Within SevenNet-l3i5 (machine-learned potential), TiHfN (P-421m) (2 + 2 superlattice) is found to have a formation energy of -1.28 eV per atom.
Sb2FeGaO6 (R3) was studied in DFT-PBE (remark: not the ground state), where its formation energy equals -1.30 eV per atom.
PtMnTeSe (Pma2) (2 + 2 superlattice) was studied in DFT-PBEsol, where its density equals 9.897 g/cm³, its mean distance to the nearest neighbour equals 2.614 Å, its lattice constant a equals 5.526 Å, its lattice constant b equals 7.117 Å, its lattice constant c equals 7.791 Å and its mean distance from Te to its 6 nearest neighbours equals 2.751 Å.
HfGeO4 (Cmmm) was studied in DFT-PBE, where its computed band gap equals 1.50 eV.
ReVZr (Imma) was studied in DFT-PBEsol, where its computed band gap equals 0.00 eV.
AlGa2InAs4 (Pm) was studied in DFT-r2SCAN, where its hole mass (harmonic mean over directions) equals 0.135 m_e.
Within DFT-PBEsol, AgAuCu2Sn2 (I4mm) (1 + 1 superlattice) is found to have a density of states within about 0.4 eV of the Fermi level of 0.323 states/eV per atom.
A sheet of CoTe2 (two layers, turned 180°, Te over Te) was studied in DFT-r2SCAN, where its density of states within about 0.2 eV of the Fermi level equals 0.513 states/eV per atom.
ZnCd3S2Se2 (Pm) was studied in PET-MAD-S 1.6 (machine-learned potential), where its volume equals 25.5 Å³ per atom.
Within DFT-PBE, RuZrSn2O6 (R3m) is found to have a density of 6.310 g/cm³, a mean distance to the nearest neighbour of 2.078 Å, a lattice constant a of 5.761 Å, a lattice constant c of 14.44 Å and a mean distance from Sn to its 3 nearest neighbours of 2.341 Å.
SnZnMgSiO6 (R3) (2 + 2 superlattice) was studied in DFT-PBE (remark: doubtful: it includes the strain energy of another functional's geometry), where its formation energy equals -2.00 eV per atom.
Within rev-vdW-DF2, SnZrS3Se (P3m1) (remark: doubtful: it includes the strain energy of another functional's geometry) is found to have a formation energy of -0.97 eV per atom.
A free-standing 2D crystal of Bi2Se2Te (two layers, parallel, Se over Se) was studied in DFT (LDA), where its ionization potential equals 5.82 eV.
Within DFT-PBEsol, Fe2CoNi (P4/mmm) is found to have a density of states within about 0.4 eV of the Fermi level of 1.100 states/eV per atom, a spin polarisation near the Fermi level of -40.20 % and a largest spin moment on one atom of 2.571 μB.
Mo2W2S4Se3Te (Pm) (2 + 2 superlattice) was studied in r2SCAN+D3(BJ), where its hole mass (harmonic mean over directions) equals 0.907 m_e.
NiPdGe2 (Pmn21) was studied in DFT-PBE, where its density of states within about 0.4 eV of the Fermi level equals 0.328 states/eV per atom.
SnMg2SiO6 (R3) was studied in MACE-MPA-0 (machine-learned potential), where its formation energy equals -2.46 eV per atom.
Within MS2, Mg4SiGe (P4/mmm) (1 + 1 superlattice) is found to have a computed band gap of 0.26 eV.
InGaAsSb (R3m) was studied in DFT-PBEsol, where its volume equals 28.4 Å³ per atom.
Within DFT-r2SCAN, Ag2K4AsP (Amm2) (1 + 1 superlattice) is found to have a formation energy of -0.47 eV per atom.
Within DFT (LDA), a free-standing 2D crystal of GeBiSbTe4 (remark: doubtful) is found to have an ionization potential of 5.42 eV.
Within rev-vdW-DF2, a sheet of InSe (two layers, turned 180°, Se over In) is found to have a binding energy of the two layers of 0.259 J/m².
Within DFT (LDA), TiClF (P63/mmc) is found to have a density of states within about 0.4 eV of the Fermi level of 0.797 states/eV per atom, a spin polarisation near the Fermi level of 33.09 % and a largest spin moment on one atom of 0.552 μB.
MoNi3 (Pmmn) was studied in DFT-PBE, where its lattice constant a equals 4.238 Å, its lattice constant b equals 5.031 Å, its lattice constant c equals 4.465 Å, its density equals 9.490 g/cm³, its mean distance to the nearest neighbour equals 2.509 Å and its mean distance from Mo to its 12 nearest neighbours equals 2.566 Å. When it is measured, a = 5.06 Å (oP8, on the paper's own axes).